La₂OS₂ (space group Ibam); r2SCAN+D3(BJ)-ATM; electron effective mass m* 0.46 m0
FrCs₃I₄ (space group Cmmm); HSE06; electron effective mass m* 0.35 m0
CaMg₂NP (space group P4/mmm); MS2; electron effective mass m* 0.09 m0
Cd₄ZnS₅ (space group I4̄m2); LDA; electron effective mass m* 0.13 m0
CaMgBiCl (space group R3̄m); r2SCAN+D3(BJ); electron effective mass m* 0.35 m0
Sc2SiGeSe6 (space group R3); LDA+SOC; electron effective mass m* 1.06 m0
Ba3WO6 (space group C2/m); vdW-DF; electron effective mass m* 0.79 m0
Ba2MgTeO6 (space group Fm-3m); rSCAN; electron effective mass m* 0.37 m0
CaAl₂Te₂Se₂ (space group Pnc2); PBEsol; electron effective mass m* 0.37 m0
K₂Ag₂ThS₄ (space group C2/m); MS1; electron effective mass m* 0.65 m0
In2Ga5P7 (space group R3m); HSEsol; electron effective mass m* 0.20 m0
Ba₂AlGa₃O₈ (space group P1); PBEsol; electron effective mass m* 0.38 m0
SnGe₂Si₃N₈ (space group R3̄m); LDA; electron effective mass m* 0.30 m0
Ca₃Hf₂O₇ (space group I4/mmm); WC; electron effective mass m* 0.50 m0
MgCd3Se2S2 (space group Cmm2); r2SCAN+D3(BJ)-ATM; electron effective mass m* 0.17 m0
BiTaS₄ (space group I4₁/a); PBEsol; electron effective mass m* 0.46 m0
HfZr₂PtS₈ (space group C2/m); PBEsol (remark: doubtful: the gap is so narrow that the bands may be inverted); electron effective mass m* 0.41 m0
Cs₂PtS₂ (space group Immm); mBJ (remark: doubtful); electron effective mass m* 0.81 m0
LiLaTe₂ (space group P3̄m1); PBEsol+D3(BJ)+SOC; electron effective mass m* 0.53 m0
CsGaPH (space group P3m1); LDA; electron effective mass m* 0.14 m0
Cs₂TiSe₃ (space group Cmcm); r2SCAN (remark: doubtful); electron effective mass m* 0.87 m0
GeC2O4 (space group C2/c); rev-vdW-DF2 (remark: doubtful); electron effective mass m* 4.06 m0
Zn2SnGeAs4 (space group I-4); HLE16; electron effective mass m* 0.04 m0
Al₄AsSb₃ (space group Pmm2); rMS-RPBEl; electron effective mass m* 0.19 m0